tetragonal ZnPb3O4 in P4mm, uniaxial strain ε = +0.5% along [100] by revPBE+D3(BJ) => calculated minimum vertical band gap 1.752 eV
ReFeB8 in C2/m by PET-OMat-S (machine-learned potential) (remark: without LO-TO splitting) => ω_max(Γ) 909 cm^-1
tetragonal Co3Ni3Sb2 in P4mm, uniaxial strain ε = -0.5% along [100] by SevenNet-l3i5 (machine-learned potential) => energy difference ΔE with respect to the unstrained lattice 0.134 meV/atom, axial stress under uniaxial loading (tensile positive) -0.682 GPa
rhombohedral InSc2AlS6 in R3 by PBEsol => V/N 20 A^3/atom
WC-type NbN in P-6m2 by LDA (remark: doubtful: it includes the strain energy of another functional's geometry) => E − E(P63/mmc, form 1) -182.0 meV/atom
Sn3S2Se4, sheet, -0.8% biaxial strain in its plane by optB88-vdW (remark: doubtful) => electron effective mass 0.34 m0
BaSrTi2O6 in Pmm2 by SevenNet-0 (machine-learned potential) => V/N 13 A^3/atom
monoclinic ZrGeSiS6 in P2 by PBE => average distance from the Zr site to its 4 nearest neighbors 2.397 Å
hexagonal Rb5AgTe3 in P-62m by GLLB-SC => electron effective mass 0.37 m0
orthorhombic Cu3PSb in Pmm2 by PBEsol => density 6.933 g/cm³, avg. NN distance rNN 2.374 Å, a-axis lattice constant 3.087 Å, unit-cell edge length b 3.884 Å, cell length c 6.859 Å, average distance from the Cu site to its first coordination shell 2.507 Å
hexagonal caesium selenide in P6_3/mmc, under an applied pressure of 2 GPa by PBE => V/N 39 A^3/atom
PbGeCTe, ultrathin sheet, +1% in-plane biaxial strain by PBEsol => calculated E_gap 0.0 eV